Calculated properties

## alpha-cobalt, Ta substitutional adjacent to a Co vacancy, in the most stable geometry along its diffusion pathway
PBEsol results
local magnetic moment on the solute atom: -0.4 μ_B
ΔM_tot (defective minus pristine cell): -6.6 μ_B